Relaxed structures from a DFT study of the reaction N-SiH2(NHtBu)* + H → N-SiH2* + tBuNH2 (ligand's removal by a hydrogen atom; following N-H* + SiH2(NHtBu)2 → N-SiH2(NHtBu)* + tBuNH2; the grafted Si is bonded to one NH of the surface) on β-Si3N4(0001) with 6.0 NH2 and 6.0 NH per nm²

They can include metastable forms, forms that only their symmetry keeps from distorting, and reference structures, such as a clean host or a free molecule. Many lattices were held, and may come from another functional. Learned potentials proposed many of the starting structures, and made any amorphous part.

A slab (46 H, 69 N and 46 Si atoms, net moment 1 μB), relaxed in r2SCAN+rVV10 with the first 60 atoms held:
161
Lattice="13.1581 0 0 -6.5791 11.3953 0 0 0 27.5" pbc="T T F"
H 10.907 0.976 6
H 6.859 1.361 6
H 1.971 1.461 6
H 4.328 4.775 6
H 0.28 5.159 6
H 8.55 5.26 6
H -2.251 8.573 6
H 6.859 8.958 6
H 1.971 9.058 6
H 4.546 1.866 6.36
H -0.657 2.727 6.36
H 9.269 3.005 6.359
H -2.033 5.664 6.36
H 5.922 6.525 6.36
H 2.689 6.803 6.359
H 4.546 9.463 6.36
H -0.657 10.323 6.36
H -3.89 10.602 6.359
N 8.772 0 7.197
Si 10.487 0.212 7.197
Si 7.731 1.379 7.197
Si 1.52 2.207 7.197
N -0.203 2.392 7.197
N 4.609 2.426 7.197
N 8.752 2.779 7.197
N 2.193 3.798 7.197
Si 3.908 4.011 7.197
Si 1.152 5.177 7.197
Si 8.099 6.006 7.197
N -1.97 6.225 7.197
N 6.376 6.191 7.197
N 2.173 6.577 7.197
N -4.386 7.597 7.197
Si -2.672 7.809 7.197
Si 7.731 8.975 7.197
Si 1.52 9.804 7.197
N -0.203 9.989 7.197
N 4.609 10.023 7.197
N -4.406 10.375 7.197
N 4.386 0 8.649
N 10.985 1.02 8.649
N 1.97 1.372 8.649
N 6.783 1.406 8.649
Si 5.059 1.591 8.649
Si -1.152 2.42 8.649
Si 9.251 3.586 8.649
N -2.193 3.799 8.649
N 4.406 4.818 8.649
N 0.203 5.205 8.649
N 8.549 5.171 8.649
Si -1.52 5.389 8.649
Si 5.427 6.218 8.649
Si 2.672 7.384 8.649
N 4.386 7.597 8.649
N -2.173 8.617 8.649
N 1.97 8.969 8.649
N 6.782 9.003 8.649
Si 5.059 9.188 8.649
Si -1.152 10.017 8.649
Si -3.908 11.183 8.649
Si 10.49 0.201 10.101
Si 7.741 1.392 10.103
Si 1.511 2.206 10.097
N -0.212 2.401 10.088
N 4.621 2.416 10.098
N 8.764 2.792 10.093
N 2.192 3.802 10.12
Si 3.913 3.997 10.096
Si 1.156 5.183 10.095
Si 8.089 6.012 10.101
N -1.957 6.216 10.094
N 6.358 6.194 10.095
N 2.179 6.592 10.123
N -4.382 7.599 10.12
Si -2.662 7.804 10.105
Si 7.74 8.985 10.1
Si 1.499 9.808 10.094
N -0.219 9.988 10.094
N 4.609 10.005 10.095
N -4.395 10.384 10.089
N 2.191 11.391 10.124
N 10.986 1.018 11.539
N 1.978 1.373 11.535
Si -1.161 2.411 11.543
N 4.387 4.819 11.549
N 0.208 5.222 11.55
N 8.537 5.184 11.548
N 6.79 8.998 11.545
N 6.804 1.429 11.554
Si 5.088 1.583 11.558
Si 9.246 3.611 11.554
N -2.19 3.803 11.645
Si -1.525 5.395 11.562
Si 5.422 6.208 11.559
Si 2.665 7.431 11.562
N -2.156 8.6 11.558
N 1.937 8.977 11.562
Si 5.08 9.194 11.56
Si -1.153 10.006 11.566
Si -3.904 11.19 11.551
N -2.185 11.394 11.647
N 4.373 7.595 11.681
N -0.131 2.389 12.9
N 4.611 2.456 12.949
N 8.738 2.77 12.942
N 6.419 6.205 12.94
N -0.128 10.036 12.938
N 4.588 10.089 12.92
N -4.428 10.332 12.925
Si 10.505 0.266 13.025
Si 7.721 1.406 13.031
Si 1.557 2.162 13.014
Si 3.925 4.003 13.005
Si 1.086 5.014 13.003
Si 8.119 6.005 13.023
N -2.014 6.259 12.953
Si -2.69 7.84 13.029
Si 7.716 8.961 13.02
Si 1.573 9.893 13
N 8.798 0.063 13.142
N 2.221 3.764 13.119
N 2.131 6.533 13.081
N 8.766 7.597 13.147
H 3.038 6.196 13.514
H -2.494 5.632 13.607
H 6.091 6.894 13.621
H -3.693 10.305 13.635
H -0.481 10.702 13.63
H 4.232 1.827 13.66
H -0.578 2.811 13.707
H 9.463 2.778 13.659
H 4.328 9.469 13.682
N 2.145 8.989 14.349
N 10.938 1.141 14.441
N 6.753 1.28 14.446
N 2.122 1.388 14.432
N 0.197 5.003 14.449
N 4.24 5.012 14.369
N 8.705 5.206 14.431
H 0.034 7.502 14.43
N -2.309 8.784 14.413
N 6.721 8.867 14.425
Si 1.489 7.437 14.549
H 5.199 5.276 14.558
H -0.686 5.466 14.591
H -1.349 9.02 14.613
H 1.802 0.456 14.657
H 11.903 1.147 14.747
H 6.125 2.033 14.69
H 8.356 4.283 14.652
H 6.162 9.672 14.68
H 10.336 0.975 15.242
H 0.483 4.409 15.216
H 3.775 4.731 15.227
H 7.194 8.511 15.248
H 2.494 9.503 15.151
H 7.247 0.952 15.269
H 2.177 1.961 15.268
H 8.722 5.783 15.264
H -2.805 8.536 15.261
H 2.021 6.779 15.753

A slab (4 C, 57 H, 70 N and 46 Si atoms, net moment 1 μB), relaxed in r2SCAN+rVV10 with the first 60 atoms held:
177
Lattice="13.1581 0 0 -6.5791 11.3953 0 0 0 27.5" pbc="T T F"
H 10.907 0.976 6
H 6.859 1.361 6
H 1.971 1.461 6
H 4.328 4.775 6
H 0.28 5.159 6
H 8.55 5.26 6
H -2.251 8.573 6
H 6.859 8.958 6
H 1.971 9.058 6
H 4.546 1.866 6.36
H -0.657 2.727 6.36
H 9.268 3.005 6.359
H -2.033 5.664 6.36
H 5.922 6.525 6.36
H 2.69 6.803 6.359
H 4.546 9.463 6.36
H -0.657 10.323 6.36
H -3.89 10.602 6.359
N 8.772 0 7.197
Si 10.487 0.212 7.197
Si 7.731 1.378 7.197
Si 1.52 2.207 7.197
N -0.203 2.392 7.197
N 4.609 2.426 7.197
N 8.752 2.779 7.197
N 2.193 3.798 7.197
Si 3.908 4.011 7.197
Si 1.152 5.177 7.197
Si 8.099 6.006 7.197
N -1.97 6.225 7.197
N 6.376 6.19 7.197
N 2.173 6.577 7.197
N -4.386 7.597 7.197
Si -2.672 7.809 7.197
Si 7.731 8.975 7.197
Si 1.52 9.804 7.197
N -0.203 9.989 7.197
N 4.609 10.023 7.197
N -4.406 10.375 7.197
N 4.386 0 8.649
N 10.985 1.02 8.649
N 1.97 1.372 8.649
N 6.782 1.406 8.649
Si 5.059 1.591 8.649
Si -1.152 2.42 8.649
Si 9.251 3.586 8.649
N -2.193 3.798 8.649
N 4.406 4.818 8.649
N 0.203 5.205 8.649
N 8.549 5.171 8.649
Si -1.52 5.39 8.649
Si 5.427 6.218 8.649
Si 2.672 7.384 8.649
N 4.386 7.597 8.649
N -2.173 8.617 8.649
N 1.97 8.969 8.649
N 6.782 9.003 8.649
Si 5.059 9.188 8.649
Si -1.152 10.017 8.649
Si -3.908 11.183 8.649
Si 10.493 0.2 10.102
Si 7.738 1.39 10.103
Si 1.505 2.208 10.102
N -0.219 2.391 10.093
N 4.618 2.413 10.094
N 8.76 2.792 10.094
N 2.193 3.799 10.132
Si 3.914 3.998 10.1
Si 1.159 5.189 10.101
Si 8.086 6.007 10.102
N -1.963 6.212 10.093
N 6.36 6.192 10.094
N 2.182 6.591 10.095
N -4.387 7.598 10.132
Si -2.665 7.798 10.102
Si 7.737 8.988 10.102
Si 1.505 9.804 10.102
N -0.219 9.988 10.094
N 4.616 10.009 10.096
N -4.4 10.39 10.094
N 2.193 11.394 10.136
N 4.385 0 11.644
N 10.991 1.002 11.555
N 1.952 1.376 11.555
N 6.796 1.418 11.556
Si 5.077 1.585 11.554
Si -1.163 2.409 11.554
Si 9.245 3.6 11.557
N -2.193 3.798 11.646
N 4.412 4.802 11.553
N 0.215 5.222 11.553
N 8.531 5.174 11.555
Si -1.506 5.386 11.555
Si 5.418 6.207 11.555
Si 2.667 7.399 11.557
N -2.168 8.601 11.555
N 1.95 8.971 11.559
N 6.793 9.019 11.557
Si 5.074 9.186 11.557
Si -1.165 10.007 11.554
Si -3.913 11.199 11.555
N 4.385 7.597 11.654
N -0.152 2.429 12.93
N 4.56 2.449 12.933
N 8.753 2.724 12.937
N 6.425 6.223 12.935
N -2.021 6.252 12.934
N 2.18 6.516 12.943
N -0.159 10.024 12.933
N 4.557 10.054 12.939
N -4.406 10.324 12.938
Si 10.477 0.237 13.024
Si 7.719 1.365 13.026
Si 1.54 2.209 13.017
Si 3.901 4.021 13.012
Si 1.141 5.154 13.015
Si 8.119 6.008 13.018
Si -2.682 7.826 13.019
Si 7.723 8.962 13.019
Si 1.532 9.809 13.019
N 8.772 -0.001 13.199
N 2.197 3.799 13.183
N -4.387 7.599 13.183
H 4.146 1.816 13.619
H 9.513 2.672 13.618
H -0.49 3.115 13.607
H -2.443 5.618 13.615
H 2.964 6.427 13.594
H 6.088 6.906 13.615
H 4.178 9.417 13.636
H -3.646 10.277 13.62
H -0.499 10.702 13.617
N 10.926 1.166 14.406
N 6.713 1.298 14.421
N 2.1 1.379 14.425
N 4.356 4.929 14.408
N 0.124 5.079 14.408
N 8.68 5.176 14.423
H 1.753 7.964 14.397
N -2.238 8.729 14.422
N 6.718 8.892 14.426
N 1.993 8.953 14.448
H 11.908 1.388 14.506
H 5.341 5.131 14.523
H -0.547 5.824 14.539
H 1.788 0.428 14.563
H 6.048 2.044 14.568
H 8.38 4.219 14.557
H -1.258 8.945 14.553
H 6.071 9.655 14.577
H 10.532 0.834 15.276
H 7.169 1.015 15.278
H 2.043 1.917 15.28
H 3.938 4.609 15.272
H 0.595 4.845 15.271
H 8.627 5.708 15.281
H -2.67 8.42 15.283
H 7.21 8.656 15.278
H 4.263 7.658 15.779
H 2.28 6.102 15.988
Si 2.197 9.643 16.006
H 3.489 10.372 16.034
H 1.109 10.59 16.375
C 4.388 7.592 16.866
C 2.416 6.061 17.072
H 5.067 6.758 17.063
H 4.857 8.513 17.222
H 3.042 5.196 17.318
N 2.157 8.486 17.285
H 1.437 5.913 17.54
C 3.056 7.36 17.573
H 1.296 8.438 17.814
H 2.756 10.226 18.583
C 3.273 7.27 19.084
H 3.925 6.428 19.334
H 3.724 8.192 19.458
H 2.319 7.122 19.602

A slab (4 C, 57 H, 70 N and 46 Si atoms, net moment 1 μB), relaxed in r2SCAN+rVV10 with the first 60 atoms held:
177
Lattice="13.1581 0 0 -6.5791 11.3953 0 0 0 27.5" pbc="T T F"
H 10.907 0.976 6
H 6.859 1.361 6
H 1.971 1.461 6
H 4.328 4.775 6
H 0.28 5.159 6
H 8.55 5.26 6
H -2.251 8.573 6
H 6.859 8.958 6
H 1.971 9.058 6
H 4.546 1.866 6.36
H -0.657 2.727 6.36
H 9.268 3.005 6.359
H -2.033 5.664 6.36
H 5.922 6.525 6.36
H 2.69 6.803 6.359
H 4.546 9.463 6.36
H -0.657 10.323 6.36
H -3.89 10.602 6.359
N 8.772 0 7.197
Si 10.487 0.212 7.197
Si 7.731 1.378 7.197
Si 1.52 2.207 7.197
N -0.203 2.392 7.197
N 4.609 2.426 7.197
N 8.752 2.779 7.197
N 2.193 3.798 7.197
Si 3.908 4.011 7.197
Si 1.152 5.177 7.197
Si 8.099 6.006 7.197
N -1.97 6.225 7.197
N 6.376 6.19 7.197
N 2.173 6.577 7.197
N -4.386 7.597 7.197
Si -2.672 7.809 7.197
Si 7.731 8.975 7.197
Si 1.52 9.804 7.197
N -0.203 9.989 7.197
N 4.609 10.023 7.197
N -4.406 10.375 7.197
N 4.386 0 8.649
N 10.985 1.02 8.649
N 1.97 1.372 8.649
N 6.782 1.406 8.649
Si 5.059 1.591 8.649
Si -1.152 2.42 8.649
Si 9.251 3.586 8.649
N -2.193 3.798 8.649
N 4.406 4.818 8.649
N 0.203 5.205 8.649
N 8.549 5.171 8.649
Si -1.52 5.39 8.649
Si 5.427 6.218 8.649
Si 2.672 7.384 8.649
N 4.386 7.597 8.649
N -2.173 8.617 8.649
N 1.97 8.969 8.649
N 6.782 9.003 8.649
Si 5.059 9.188 8.649
Si -1.152 10.017 8.649
Si -3.908 11.183 8.649
Si 10.493 0.2 10.102
Si 7.738 1.39 10.103
Si 1.505 2.208 10.101
N -0.219 2.391 10.092
N 4.618 2.413 10.094
N 8.759 2.792 10.093
N 2.193 3.799 10.132
Si 3.914 3.998 10.101
Si 1.159 5.189 10.101
Si 8.085 6.007 10.102
N -1.963 6.212 10.093
N 6.36 6.191 10.094
N 2.182 6.591 10.095
N -4.387 7.597 10.132
Si -2.666 7.798 10.101
Si 7.737 8.987 10.102
Si 1.505 9.804 10.103
N -0.219 9.988 10.093
N 4.616 10.009 10.095
N -4.4 10.389 10.094
N 2.193 11.394 10.134
N 4.384 0 11.643
N 10.99 1.003 11.553
N 1.952 1.376 11.554
N 6.796 1.418 11.556
Si 5.077 1.585 11.555
Si -1.163 2.409 11.553
Si 9.244 3.6 11.557
N -2.194 3.798 11.644
N 4.411 4.802 11.553
N 0.214 5.221 11.552
N 8.53 5.174 11.555
Si -1.507 5.386 11.554
Si 5.417 6.207 11.555
Si 2.666 7.399 11.558
N -2.17 8.601 11.554
N 1.949 8.971 11.559
N 6.793 9.018 11.556
Si 5.074 9.186 11.557
Si -1.165 10.006 11.553
Si -3.913 11.198 11.555
N 4.385 7.598 11.653
N -0.152 2.429 12.928
N 4.56 2.45 12.932
N 8.753 2.723 12.937
N 6.423 6.222 12.935
N -2.022 6.252 12.933
N 2.176 6.517 12.943
N -0.16 10.022 12.932
N 4.56 10.056 12.937
N -4.406 10.323 12.938
Si 10.477 0.238 13.022
Si 7.719 1.364 13.025
Si 1.539 2.208 13.016
Si 3.9 4.021 13.013
Si 1.14 5.153 13.014
Si 8.118 6.008 13.018
Si -2.683 7.826 13.018
Si 7.722 8.961 13.019
Si 1.531 9.808 13.021
N 2.196 3.798 13.18
N -4.388 7.599 13.181
N 2.194 11.393 13.198
H 4.153 1.818 13.622
H 9.513 2.668 13.618
H -0.489 3.115 13.606
H -2.441 5.619 13.616
H 2.958 6.432 13.597
H 6.086 6.905 13.616
H 4.191 9.42 13.64
H -3.648 10.277 13.62
H -0.502 10.695 13.62
N 10.922 1.171 14.402
N 6.714 1.295 14.421
N 2.099 1.378 14.424
N 4.349 4.932 14.41
N 0.123 5.072 14.406
N 8.679 5.175 14.423
H 1.751 7.972 14.42
N -2.24 8.728 14.423
N 6.717 8.889 14.425
H 11.903 1.394 14.503
H 5.332 5.136 14.533
H -0.546 5.818 14.543
N 1.989 8.96 14.455
H 1.785 0.427 14.559
H 6.055 2.044 14.576
H 8.381 4.218 14.555
H -1.26 8.935 14.563
H 6.07 9.65 14.584
H 10.53 0.838 15.274
H 7.168 0.997 15.274
H 2.035 1.915 15.279
H 3.92 4.623 15.272
H 0.595 4.835 15.268
H 8.624 5.706 15.282
H -2.682 8.42 15.279
H 7.202 8.639 15.277
H 4.299 7.594 15.806
H 2.226 6.163 15.986
Si 2.313 9.661 15.988
H 3.661 10.279 15.954
H 1.324 10.704 16.369
C 4.41 7.515 16.893
C 2.349 6.107 17.07
H 5.035 6.641 17.092
H 2.917 5.201 17.315
H 4.929 8.406 17.257
N 2.237 8.544 17.303
H 1.357 6.015 17.526
C 3.061 7.361 17.588
H 1.388 8.563 17.853
H 3.039 10.234 18.537
C 3.26 7.247 19.1
H 3.841 6.354 19.346
H 3.779 8.128 19.485
H 2.295 7.171 19.612

A slab (4 C, 57 H, 70 N and 46 Si atoms, net moment 1 μB), relaxed in r2SCAN+rVV10 with the first 60 atoms held:
177
Lattice="13.1581 0 0 -6.5791 11.3953 0 0 0 27.5" pbc="T T F"
H 10.907 0.976 6
H 6.859 1.361 6
H 1.971 1.461 6
H 4.328 4.775 6
H 0.28 5.159 6
H 8.55 5.26 6
H -2.251 8.573 6
H 6.859 8.958 6
H 1.971 9.058 6
H 4.546 1.866 6.36
H -0.657 2.727 6.36
H 9.268 3.005 6.359
H -2.033 5.664 6.36
H 5.922 6.525 6.36
H 2.69 6.803 6.359
H 4.546 9.463 6.36
H -0.657 10.323 6.36
H -3.89 10.602 6.359
N 8.772 0 7.197
Si 10.487 0.212 7.197
Si 7.731 1.378 7.197
Si 1.52 2.207 7.197
N -0.203 2.392 7.197
N 4.609 2.426 7.197
N 8.752 2.779 7.197
N 2.193 3.798 7.197
Si 3.908 4.011 7.197
Si 1.152 5.177 7.197
Si 8.099 6.006 7.197
N -1.97 6.225 7.197
N 6.376 6.19 7.197
N 2.173 6.577 7.197
N -4.386 7.597 7.197
Si -2.672 7.809 7.197
Si 7.731 8.975 7.197
Si 1.52 9.804 7.197
N -0.203 9.989 7.197
N 4.609 10.023 7.197
N -4.406 10.375 7.197
N 4.386 0 8.649
N 10.985 1.02 8.649
N 1.97 1.372 8.649
N 6.782 1.406 8.649
Si 5.059 1.591 8.649
Si -1.152 2.42 8.649
Si 9.251 3.586 8.649
N -2.193 3.798 8.649
N 4.406 4.818 8.649
N 0.203 5.205 8.649
N 8.549 5.171 8.649
Si -1.52 5.39 8.649
Si 5.427 6.218 8.649
Si 2.672 7.384 8.649
N 4.386 7.597 8.649
N -2.173 8.617 8.649
N 1.97 8.969 8.649
N 6.782 9.003 8.649
Si 5.059 9.188 8.649
Si -1.152 10.017 8.649
Si -3.908 11.183 8.649
Si 10.492 0.201 10.102
Si 7.737 1.392 10.104
Si 1.506 2.208 10.101
N -0.219 2.391 10.092
N 4.621 2.415 10.095
N 8.759 2.792 10.094
N 2.193 3.799 10.13
Si 3.914 3.999 10.101
Si 1.159 5.19 10.101
Si 8.086 6.007 10.102
N -1.962 6.212 10.093
N 6.36 6.192 10.094
N 2.183 6.592 10.098
N -4.386 7.597 10.13
Si -2.665 7.797 10.102
Si 7.739 8.987 10.101
Si 1.504 9.804 10.1
N -0.219 9.988 10.094
N 4.615 10.01 10.095
N -4.4 10.39 10.094
N 2.192 11.394 10.14
N 4.384 0.001 11.644
N 10.987 1.005 11.553
N 1.954 1.378 11.554
N 6.798 1.417 11.561
Si 5.077 1.585 11.556
Si -1.163 2.411 11.553
Si 9.246 3.603 11.556
N -2.193 3.801 11.645
N 4.409 4.806 11.553
N 0.216 5.227 11.553
N 8.531 5.175 11.556
Si -1.506 5.389 11.556
Si 5.42 6.208 11.556
Si 2.669 7.398 11.56
N -2.17 8.601 11.555
N 1.951 8.971 11.558
N 6.795 9.015 11.555
Si 5.079 9.187 11.554
Si -1.169 10.006 11.552
Si -3.915 11.2 11.556
N 4.387 7.6 11.658
N -0.151 2.427 12.928
N 4.559 2.451 12.934
N 8.756 2.723 12.935
N 6.426 6.22 12.937
N -2.018 6.256 12.935
N -0.159 10.026 12.928
N 4.57 10.066 12.931
N -4.409 10.326 12.939
Si 10.484 0.245 13.025
Si 7.717 1.371 13.033
Si 1.541 2.21 13.018
Si 3.9 4.022 13.012
Si 1.137 5.156 13.018
Si 8.122 6.008 13.022
N 2.177 6.527 12.958
Si -2.681 7.829 13.025
Si 7.724 8.962 13.019
Si 1.526 9.817 13.004
N 8.776 -0.001 13.221
N 2.196 3.803 13.177
N -4.387 7.599 13.179
H 4.137 1.819 13.617
H 9.514 2.684 13.619
H -0.489 3.115 13.604
H -2.432 5.622 13.62
H 2.981 6.399 13.581
H 6.086 6.898 13.62
H -3.651 10.28 13.622
H -0.506 10.69 13.623
H 4.265 9.425 13.657
N 10.932 1.177 14.4
N 6.708 1.309 14.423
N 2.106 1.386 14.423
N 4.346 4.937 14.412
N 0.121 5.063 14.406
N 8.684 5.177 14.424
H 1.825 7.959 14.391
N -2.246 8.736 14.422
N 6.721 8.895 14.432
H 11.909 1.406 14.517
H 6.027 2.045 14.548
H 5.333 5.13 14.528
N 1.979 8.963 14.452
H 1.805 0.432 14.57
H 8.376 4.226 14.574
H -0.547 5.803 14.573
H -1.267 8.93 14.588
H 6.133 9.699 14.614
H 10.499 0.931 15.279
H 7.16 1.065 15.294
H 2.072 1.921 15.28
H 3.941 4.587 15.272
H 0.574 4.766 15.259
H 8.67 5.713 15.282
H -2.706 8.453 15.278
H 7.229 8.636 15.269
H 2.154 6.463 15.791
H 4.364 7.659 15.94
Si 2.387 9.797 15.861
H 3.795 10.233 15.975
H 1.481 10.888 16.278
C 2.155 6.324 16.873
C 4.363 7.504 17.023
H 2.604 5.347 17.088
H 1.119 6.308 17.227
H 4.887 6.562 17.22
N 2.227 8.733 17.379
H 4.924 8.315 17.498
C 2.955 7.401 17.586
H 1.206 8.587 17.575
H 2.533 9.376 18.143
C 2.982 7.142 19.089
H 3.45 6.171 19.278
H 1.97 7.123 19.503
H 3.557 7.912 19.612

A slab (46 H, 69 N and 46 Si atoms, net moment 1 μB), relaxed in r2SCAN+rVV10 with the first 60 atoms held:
161
Lattice="13.1581 0 0 -6.5791 11.3953 0 0 0 27.5" pbc="T T F"
H 10.907 0.976 6
H 6.859 1.361 6
H 1.971 1.461 6
H 4.328 4.775 6
H 0.28 5.159 6
H 8.55 5.26 6
H -2.251 8.573 6
H 6.859 8.958 6
H 1.971 9.058 6
H 4.546 1.866 6.36
H -0.657 2.727 6.36
H 9.268 3.005 6.359
H -2.033 5.664 6.36
H 5.922 6.525 6.36
H 2.69 6.803 6.359
H 4.546 9.463 6.36
H -0.657 10.323 6.36
H -3.89 10.602 6.359
N 8.772 0 7.197
Si 10.487 0.212 7.197
Si 7.731 1.378 7.197
Si 1.52 2.207 7.197
N -0.203 2.392 7.197
N 4.609 2.426 7.197
N 8.752 2.779 7.197
N 2.193 3.798 7.197
Si 3.908 4.011 7.197
Si 1.152 5.177 7.197
Si 8.099 6.006 7.197
N -1.97 6.225 7.197
N 6.376 6.19 7.197
N 2.173 6.577 7.197
N -4.386 7.597 7.197
Si -2.672 7.809 7.197
Si 7.731 8.975 7.197
Si 1.52 9.804 7.197
N -0.203 9.989 7.197
N 4.609 10.023 7.197
N -4.406 10.375 7.197
N 4.386 0 8.649
N 10.985 1.02 8.649
N 1.97 1.372 8.649
N 6.782 1.406 8.649
Si 5.059 1.591 8.649
Si -1.152 2.42 8.649
Si 9.251 3.586 8.649
N -2.193 3.798 8.649
N 4.406 4.818 8.649
N 0.203 5.205 8.649
N 8.549 5.171 8.649
Si -1.52 5.39 8.649
Si 5.427 6.218 8.649
Si 2.672 7.384 8.649
N 4.386 7.597 8.649
N -2.173 8.617 8.649
N 1.97 8.969 8.649
N 6.782 9.003 8.649
Si 5.059 9.188 8.649
Si -1.152 10.017 8.649
Si -3.908 11.183 8.649
Si 10.493 0.201 10.103
Si 7.738 1.391 10.103
Si 1.505 2.207 10.102
N -0.22 2.391 10.095
N 4.618 2.413 10.094
N 8.761 2.792 10.094
N 2.192 3.798 10.131
Si 3.914 3.998 10.101
Si 1.159 5.188 10.101
Si 8.086 6.007 10.102
N -1.962 6.212 10.095
N 6.361 6.189 10.093
N 2.182 6.589 10.093
N -4.386 7.598 10.13
Si -2.665 7.798 10.102
Si 7.738 8.988 10.101
Si 1.504 9.804 10.101
N -0.219 9.988 10.093
N 4.617 10.01 10.095
N -4.4 10.39 10.094
N 2.193 11.394 10.134
N 4.384 0.002 11.642
N 10.989 1.001 11.559
N 1.95 1.376 11.556
N 6.796 1.421 11.557
Si 5.077 1.587 11.556
Si -1.164 2.408 11.558
Si 9.246 3.601 11.557
N -2.193 3.799 11.647
N 4.412 4.801 11.555
N 0.216 5.223 11.556
N 8.532 5.174 11.555
Si -1.505 5.387 11.557
Si 5.42 6.205 11.555
Si 2.672 7.398 11.551
N 4.389 7.596 11.647
N -2.169 8.601 11.554
N 1.95 8.969 11.557
N 6.795 9.018 11.556
Si 5.076 9.185 11.555
Si -1.167 10.008 11.553
Si -3.913 11.2 11.555
N -0.156 2.425 12.937
N 4.564 2.451 12.937
N 8.753 2.724 12.937
N 6.425 6.22 12.936
N -2.014 6.255 12.938
N 2.195 6.513 12.939
N -0.161 10.027 12.931
N 4.554 10.049 12.936
N -4.403 10.323 12.937
Si 10.474 0.231 13.026
Si 7.718 1.367 13.027
Si 1.537 2.208 13.019
Si 3.9 4.021 13.016
Si 1.145 5.157 13.017
Si 8.12 6.007 13.019
Si -2.679 7.827 13.02
Si 7.727 8.96 13.017
Si 1.529 9.819 13.008
N 8.769 0.001 13.189
N 2.195 3.798 13.179
N -4.384 7.597 13.178
H 4.15 1.818 13.623
H 9.507 2.682 13.625
H -0.498 3.101 13.622
H -2.423 5.622 13.627
H 2.991 6.393 13.573
H 6.088 6.903 13.616
H 4.192 9.413 13.642
H -3.641 10.271 13.615
H -0.502 10.698 13.62
H 1.849 7.917 14.252
N 10.917 1.134 14.426
N 6.719 1.293 14.427
N 2.102 1.377 14.423
N 4.335 4.94 14.414
N 0.15 5.106 14.427
N 8.681 5.176 14.424
N -2.247 8.735 14.423
N 1.997 8.919 14.416
N 6.722 8.893 14.423
H 5.316 5.149 14.545
H 1.8 0.421 14.554
H 11.898 1.347 14.553
H 6.05 2.033 14.586
H 8.369 4.225 14.566
H -0.503 5.866 14.565
H -1.273 8.959 14.574
H 6.082 9.662 14.57
H 10.493 0.806 15.284
H 7.171 0.993 15.281
H 2.043 1.908 15.282
H 3.903 4.631 15.275
H 0.651 4.891 15.28
H 8.637 5.713 15.28
H -2.692 8.433 15.279
H 7.216 8.663 15.275
Si 1.957 9.418 16.053
H 2.82 10.619 16.268
H 2.457 8.306 16.914
